MACE-MPA-0 (machine-learned potential) gives IrRh2Co3Ni2 (space group C2/m) an arithmetic mean of the Voigt and Reuss shear moduli of 123.1 GPa, a polycrystalline Young's modulus (Hill) of 314.3 GPa, a highest zone-center phonon frequency of the computed cell of 251.9 1/cm, a formation energy referenced to the I4/mmm phases of IrRh2Ni5 and IrRh2Co5 of -1.866 meV atom⁻¹, a Poisson's ratio (Hill) of 0.277 and a longitudinal acoustic velocity (polycrystalline average) of 5.880 km/s. r2SCAN+D3(BJ) gives a neutral Ga monovacancy (VGa) (3-fold site) in Sr6Ga5N (space group R-3c) (24-atom supercell, referenced to the pure elements) a formation enthalpy of 1.70 eV. PBEsol gives NbNi4 (space group Imma) a bulk modulus B of 231 GPa. HSE12s predicts that substitutional Hf on the Sc site (HfSc) (next to 4 Au and 4 Cu) in Sc3Au2Cu (space group P-3m1) (x_Hf = 16.7%) has an electronic density of states near the Fermi level (within about 0.4 eV) of 0.519 states/eV per atom. LDA predicts that Cu2Ag7 (space group P-31m) (remark: doubtful: it includes the strain energy of another functional's geometry) has an E_form of 0.10 eV per atom. r2SCAN gives a slab model of the (110) surface of FeCo5Al4 (thickness t ≈ 8 Å) an electronic density of states near the Fermi level (within about 0.2 eV) of 0.389 states/eV per atom, a spin polarisation in the vicinity of the Fermi level of -1.51 % and a largest local magnetic moment (spin contribution) of 3.102 Bohr magnetons. PBEsol predicts that Ir2MgAl (space group P4/mmm) has a bulk modulus B of 206 GPa. PET-OMAD-S (machine-learned potential) predicts that the (10-10) surface of LaIr (space group P6_3/mmc) (film 11.5 angstroms in thickness) has an E_surf of 0.96 J m⁻². AM05 predicts that CaIn2Ge2 (space group P-3m1) has an electronic density of states near the Fermi level (within about 0.4 eV) of 0.163 states/eV per atom. r2SCAN+D3(BJ) gives W4S4TeSe3 (space group Cm) (remark: doubtful) a hole effective mass (harmonic mean over directions) of 0.765 m_e. PBEsol predicts that a slab model of the (110) surface of Fe3PtNi2 (about 7 Å thick, orientation given in the ordered crystal's axes, with ruthenium in place of the outermost iron) has a magnetic moment of 1.20 μB per atom. PBEsol predicts that substitutional Mo on the Ge site (MoGe) in germanium(IV) selenide (space group I-42d) (1/10 substitution) has a theoretical gap between the highest occupied and lowest unoccupied levels of 0.443 eV.